DFT results

We ran DFT (PBEsol) on YFe11Si [No. 44] and found that its shear modulus is 85 GPa and its Young's modulus is 217 GPa. We ran DFT (r2SCAN) on the TaIrPd4Pb2 (001) surface [No. 139] and found that its work function is 4.22 eV. We ran DFT (r2SCAN) on MgGaAlSnN4 [No. 114] and found that its density is 4.98 g/cm³, its energy above competing phases is 85 meV/atom and its cohesive energy is 4.56 eV/atom. We ran B3LYP on Li3GeBO5 [No. 33] and found that its net magnetic moment is 0.00 μB per atom. When Ca4Ag4BAs3S12 [No. 146] is calculated with DFT (r2SCAN), the volume is 25.4 Å³ per atom. We ran DFT (r2SCAN) on the V3GaC (010) surface [No. 63] and found that its work function is 4.62 eV. We ran r2SCAN+rVV10 on Ho2Sn2O7 [No. 227] (remark: 4f moments left out) and found that its net magnetic moment is 0.00 μB per atom. When Ca3ZnO4 [No. 2] is calculated with DFT (r2SCAN), the net magnetic moment is 0.00 μB per atom.